Calculated properties

the study of a defect in DD-RSH-CAM (with r2SCAN+rVV10's lattice and size correction) run on Cd2Hg2Se5Zn (I-4m2), Va_Zn finished: donor ionisation energy EC − ED calculated with DD-RSH-CAM = 0.62 eV, acceptor charge transition level (CTL) of the defect above EV in DD-RSH-CAM = 0.49 eV, deepest defect level from the nearest band edge (DD-RSH-CAM) = 0.49 eV
HSE06 run on MnZr8Ge7O32 (C2) (remark: the magnetic order is undecided) finished: net magnetic moment μ = 0.06 Bohr magnetons per atom
r2SCAN run on BaCoLa2O5 (P4/mbm) finished: density = 6.63 g cm⁻³, E_coh per atom = 6.12 eV per atom
r2SCAN run on NbSnTi2 (Cmcm), F_i finished: binding energy of an extra fluorine atom to the host lattice = 2.20 eV, relaxation volume of one F interstitial = 7.2 Å^3, change in total cell magnetisation on addition of one fluorine atom = 0.00 Bohr magnetons
r2SCAN run on LiSc4Pt3 (I4/mmm), (116) surface finished: surface energy = 1.40 J m⁻²
r2SCAN run on NSb2Zr6 (C2/m), (010) face finished: workfunction = 3.20 eV
r2SCAN run on MgGa2SnN4 (I-42m), (111) surface (remark: may be polar) finished: surface energy = 2.25 J m⁻²
r2SCAN+rVV10 run on B4OsTh (Cmmm), (221) face finished: workfunction = 3.73 eV
HSE06 run on Cu6S8SnW (P-4m2) finished: computed Eg (with SOC) = 0.73 eV, density = 5.06 g cm⁻³, energy above the convex hull of competing phases = 77 meV atom⁻¹; vs expt.: Cu6S8SnW (kiddcreekite, cubic, F-43m): density = 4.934 g/cm³ (calculated from X-ray cell)
the study of doping limits (r2SCAN, against HSE06's band edges) run on BiInTe (Pnma) finished: E_CBM − E_pin for n-type doping = -0.12 eV, p-type doping limit relative to the valence band maximum = -0.13 eV
r2SCAN0 run on Ba23O32Sr8V (P4/mmm) finished: ΔEf = -2.75 eV per atom
r2SCAN run on CuMg31O32 (P4/mmm) finished: modulus of elasticity in shear = 106 GPa, Young modulus = 261 GPa
HSE06 (on a learned potential's structures, which DFT didn't relax again where its forces were small, with any size correction from that potential's own relaxations, and in HSE06's lattice) run on orthorhombic LaGaO3 (Pnma) (remark: here with no correction for the supercell's size) finished: Em (Cu_i, lowest-barrier path, HSE06) = 0.447 eV
r2SCAN run on CoLa6Pb2 (Amm2) finished: ΔEf = -0.43 eV per atom
HSE06 run on BaMgO2 (P4/mmm) finished: computed direct gap Eg^dir = 2.13 eV
the study of doping limits (r2SCAN+rVV10, against HSE06's band edges) run on CaPr2Te4 (P2/m) finished: E_CBM − E_pin for n-type doping = -0.53 eV, p-type doping limit relative to the valence band maximum = 0.71 eV
PBE0 run on CaO8V2Zr (I-4m2) finished: computed band-gap energy = 4.83 eV
r2SCAN run on Al4FeTh (Pmma) (remark: the magnetic order is undecided) finished: highest magnetic moment on any atom = 0.79 Bohr magnetons, net magnetization = 0.00 T, absolute spin polarisation at the Fermi level = 0.00 %, energy change from FM to the most stable non-FM ordering = -3 meV per magnetic atom
r2SCAN+rVV10 run on GeHfTe3 (Pnma), (101) face finished: surface energy = 0.21 J m⁻²
r2SCAN run on Ag6NdZn6 (Immm) finished: average volume per atom = 16.9 Å3/atom
DD-r2SCANH with spin-orbit coupling run on Ba2P2Zn (Ibam) finished: minimum direct energy gap less the fundamental gap with the dielectric-dependent hybrid DD-r²SCANH = 0.13 eV
r2SCAN run on Sc7In8AlSe16 (C2/m), (100) surface finished: surface energy = 0.34 J m⁻²
r2SCAN run on AlMg3Pt2 (Fd-3m) finished: net magnetic moment μ = 0.00 Bohr magnetons per atom
r2SCAN run on C4FeTb2 (Ibam) (remark: 4f moments left out) finished: highest magnetic moment on any atom = 0.60 Bohr magnetons, net magnetization = 0.00 T, absolute spin polarisation at the Fermi level = 0.00 %, energy change from FM to the most stable non-FM ordering = -147 meV per magnetic atom
r2SCAN run on GaRhTa (P-62m), (30-32) face finished: surface energy = 2.14 J m⁻²
r2SCAN+rVV10 run on Al2Mg2S3Te2 (P-3m1) finished: modulus of elasticity in shear = 22 GPa, Young modulus = 54 GPa
r2SCAN run on GePt7 (Fm-3m), (110) face finished: surface energy = 1.58 J m⁻²
HSE06 run on La6MoO12 (R-3) finished: computed direct gap Eg^dir = 3.75 eV, computed Eg (with SOC) = 3.70 eV
B3LYP run on Mg26Se27Sn (Fm-3m) finished: ΔEf = -1.41 eV per atom
HSE06 run on Cd2S3Zn (Cmc21) finished: computed band-gap energy = 2.54 eV
r2SCAN+rVV10 run on GeSiTe3 (R-3) finished: ΔEf = -0.07 eV per atom
r2SCAN+rVV10 run on ordered Mg0.2Cd0.8Te (I-4m2) finished: average volume per atom = 34.4 Å3/atom